Simulation summary

When Ni2SnAs (space group Pmmn) is calculated with MACE-MPA-0 (machine-learned potential), the formation energy per atom is -0.3 eV/atom.